Calculated properties

Sc2Fe2CSn2 (010) (C2/m, No. 12), 5.1 Å slab by vdW-DF -> density of states N(E) averaged over approximately E_F ± 0.2 eV 0.757 states/eV per atom, spin polarization ratio near the Fermi energy -20.42 %, largest on-site spin moment 1.830 μ_B
In5NP3As (010) (Cm, No. 8), 4.0 Å slab by DFT-HSE06 -> computed direct gap E_g,dir 2.547 eV
CaLiAs (001) (Pnma, No. 62), 11.8 Å slab by GLLB-SC -> computed bandgap energy 2.58 eV
AcGaF6 (R-3m), (11-20) surface, 3.6 Å film by DFT-HSE06 -> E_surf 0.38 J m⁻²
Ti3MnPd4 (P4/mmm) by DFT-r2SCAN -> density of states N(E) averaged over approximately E_F ± 0.2 eV 0.580 states/eV per atom, polycrystalline shear modulus in the Voigt-Reuss-Hill approximation 52.67 GPa, Young's modulus (Voigt–Reuss–Hill average) 143.6 GPa, C11 225.5 GPa, C12 163.1 GPa, C13 149.5 GPa
Al5InN3As3 (Cm, No. 8), neutral As vacancy (VAs) (site 1 of 3), 36-atom supercell, elemental reference states by PET-OMAD-S (machine-learned potential) -> E_f 1.18 eV
InCuHf2 (100) (I4/mmm, No. 139), 4.4 Å slab by DFT-PBEsol -> E_vac − E_CBM 4.10 eV
Sn3Zr8SiGe4 (Cm, No. 8) by DFT-PBEsol -> density of states N(E) averaged over approximately E_F ± 0.4 eV 0.357 states/eV per atom, mixing enthalpy with respect to Pmc21 Zr2SiGe and Pmc21 Zr2SnGe 2.473 meV/atom
cubic BaSnO3 (Pm-3m), Rh substituting for Sn, 1 in 8 by B3LYP -> computed widest gap in the density of states around E_F 1.336 eV, computed HOMO-LUMO gap 0.000 eV, total magnetic moment per cell 1 μ_B, largest on-site spin moment 0.587 μ_B; vs lab value: undoped BaSnO3 (perovskite, Pm-3m): band gap = 3.1 eV
WTa2Ge6 (C222, No. 21) by SCAN+rVV10 -> density of states N(E) averaged over approximately E_F ± 0.2 eV 0.292 states/eV per atom
AlAgYLa (F-43m, No. 216) by MS-PBEl -> density of states N(E) averaged over approximately E_F ± 0.2 eV 0.900 states/eV per atom, Fermi-surface average of v_F 2.374 10⁵ m/s
Ba2ZnSe3 (Pnma), neutral Se interstitial, 48-atom cell by r²SCAN+SOC -> computed widest gap in the density of states around E_F 1.569 eV, computed HOMO-LUMO gap 1.569 eV
FeCo2Ni4 (R3m), (11-20) surface, 4.9 Å film by DFT-PBEsol -> average nearest-neighbor distance 2.363 Å, slab thickness between the outermost nuclei 3.686 Å, min. internuclear distance 2.347 Å
AuPtTi6 (Pm-3, No. 200), Cu atom occupying an Au lattice site (CuAu), on 1 of 4 sublattice sites by DFT-PBEsol -> density of states N(E) averaged over approximately E_F ± 0.4 eV 1.167 states/eV per atom
Ir3CrLa2P4 (P-4m2, No. 115), neutral Cr antisite on the P site (CrP) (site 1 of 3), cell size N_atoms = 30 by DFT-HSE06 (remark: not the ground state) -> density of states N(E) averaged over approximately E_F ± 0.4 eV 0.289 states/eV per atom, spin polarization ratio near the Fermi energy -8.68 %, total magnetic moment per cell 11.62 μ_B, largest on-site spin moment 3.299 μ_B
FeMnTa2 (110) (Fm-3m, No. 225), 6.4 Å slab by DFT-r2SCAN -> workfunction 4.66 eV
AlIn2PAs2 (I-4m2, No. 119) by PET-OMAD-S (machine-learned potential) -> lowest zone-center optical phonon frequency (negative if imaginary) 57.57 cm^-1
Al5CoRh4 (101) (P4/mmm, No. 123), 11.6 Å slab by BLYP -> workfunction 3.63 eV
Co2PtAl3, (110) film, about 8 Å thick (on the ordered crystal's own axes), with Ga for the outermost Al by PBEsol+DMFT -> largest long-lived d-shell local moment in the paramagnetic state 0.543 μ_B, instantaneous d-shell moment (maximum over sites) 1.458 μ_B, quasi-particle mass in units of the bare band mass 1.730
CuPdSrAsSb (P4/nmm, No. 129) by PET-OMat-S (machine-learned potential) -> polycrystalline shear modulus in the Voigt-Reuss-Hill approximation 22.31 GPa, Young's modulus (Voigt–Reuss–Hill average) 60.82 GPa, C11 103.1 GPa, C12 59.06 GPa, C13 57.11 GPa, C33 113.2 GPa
Bi2S2Te (R3m, No. 160) by GLLB-SC -> hole eff. mass (directional harmonic avg.) 1.722 m_0
InNi8 (110) (I4/mmm, No. 139), 10.7 Å slab by DFT-r2SCAN -> E_surf 2.60 J m⁻²
B2 AlPd (Pm-3m, No. 221), Co atom occupying an Al lattice site (CoAl), on 1 of 16 sublattice sites by DFT-PBEsol (remark: doubtful) -> ΔE_sub 1.77 eV
WCrB (Pnma) by DFT-r2SCAN -> computed bandgap energy 0.00 eV